DFT results

Ca2Rh2Sn3 (C2/m) was studied in DFT (r2SCAN), where its Rh–Sn nearest-neighbor distance equals 2.68 Å and its Ca–Rh nearest-neighbor distance equals 2.94 Å.

Within r2SCAN+rVV10, Rb2MgBr4 (I4/mmm) is found to have a Mg–Br nearest-neighbor distance of 2.63 Å and a Rb–Br nearest-neighbor distance of 3.37 Å.

Within DFT (r2SCAN), Zr3Cu5Al6 (Pmmn) is found to have a Cu–Al nearest-neighbor distance of 2.43 Å, a d_NN(Cu–Cu) of 2.56 Å, a Zr–Al nearest-neighbor distance of 2.86 Å and a Zr–Cu nearest-neighbor distance of 2.87 Å.

Gd2Re2C3 (C2/m) was studied in DFT (r2SCAN), where its Re–C nearest-neighbor distance equals 1.99 Å and its Gd–C nearest-neighbor distance equals 2.44 Å.

SrPd4Au8 (I4/mmm) was studied in DFT (r2SCAN), where its Pd–Au nearest-neighbor distance equals 2.71 Å and its Sr–Au nearest-neighbor distance equals 3.17 Å.

NiIr2Pt (Pmm2) was studied in DFT (r2SCAN), where its Ni–Ir nearest-neighbor distance equals 2.59 Å and its Ir–Pt nearest-neighbor distance equals 2.63 Å.

NaZnGaBr4 (P21/m) was studied in r2SCAN+rVV10, where its Zn–Br nearest-neighbor distance equals 2.37 Å, its Na–Br nearest-neighbor distance equals 2.96 Å and its Ga–Br nearest-neighbor distance equals 2.97 Å.

Within r2SCAN+rVV10, BaAg6Te4 (Cm) is found to have an Ag–Te nearest-neighbor distance of 2.74 Å and a Ba–Te nearest-neighbor distance of 3.44 Å.

CrPaTaO6 (C2/c) was studied in r2SCAN+U, where its Ta–O nearest-neighbor distance equals 1.95 Å, its Cr–O nearest-neighbor distance equals 2.07 Å and its Pa–O nearest-neighbor distance equals 2.10 Å.

Eu5Zr3S12 (P-62m) was studied in DFT (r2SCAN), where its Zr–S nearest-neighbor distance equals 2.55 Å and its Eu–S nearest-neighbor distance equals 2.88 Å.

Sr5SiO4Br6 (C2/c) was studied in DFT (r2SCAN), where its Si–O nearest-neighbor distance equals 1.63 Å, its Sr–O nearest-neighbor distance equals 2.48 Å and its Sr–Br nearest-neighbor distance equals 3.02 Å.

BaIrZnIn2 (P4/mmm) was studied in DFT (r2SCAN), where its Ir–Zn nearest-neighbor distance equals 2.49 Å, its Ir–In nearest-neighbor distance equals 2.58 Å and its Ba–In nearest-neighbor distance equals 3.58 Å.